First-principles data

r2SCAN+D3(BJ) predicts that cubic Ga4AsP3 (P-43m) has a formation energy referenced to the F-43m phases of GaP and GaAs of 5.376 meV per atom.
hybrid DFT (HSE06) predicts that cubic Ga4As3P (P-43m) (remark: doubtful: it includes the strain energy of another functional's geometry) has a formation energy referenced to the F-43m phases of GaP and GaAs of 6.106 meV per atom.